Formula	Functional	Remark	Result
CH/MoSe2 heterobilayer	r2SCAN+rVV10 with HSE06 band edges	this method failed a lab check: barrier for holes	VBM of MoSe2 relative to CH -0.214 eV
SnS2/MgPSe3 heterobilayer	r2SCAN+rVV10 with HSE06 band edges	this method failed a lab check: barrier for holes	VBM of MgPSe3 relative to SnS2 0.775 eV
GaS on ZrNI	r2SCAN+rVV10 with HSE06 band edges	this method failed a lab check: barrier for holes	VBM of ZrNI relative to GaS 1.45 eV
ZrNCl/SnSe heterobilayer	r2SCAN+rVV10 with HSE06 band edges	unreliable, as it has next to no gap; this method failed a lab check: barrier for holes	VBM of SnSe relative to ZrNCl 2.38 eV